| Compound | Method | Result |
|---|---|---|
| Ru (10-12) GB with C and S co-segregated to interstice 3 and the compressed substitutional site respectively | PET-MAD (a learned potential) | per-defect segregation energy -0.319 eV; grain boundary formation energy 0.142 J/m^2; excess free volume 0.947 angstrom |
| Xe migration along O-Si⁴⁺-O at the Si(001)/SiO2 interface (model B, around site 21, Si-O-Si angles 150° and 141°) | PET-MAD (a learned potential) | site energy difference (final site minus initial site) -0.725 eV; activation barrier Ea for the diffusion jump 5.27 eV |